Pd2HfTaSe6 in C2/m
functional: r²SCAN+rVV10
ρ: 7.46 g/cm^3
formation energy with respect to competing phases: 70 meV atom⁻¹
cohesive energy per atom: 4.87 eV atom⁻¹
electronic DOS g(E_F): 0.08 per eV per atom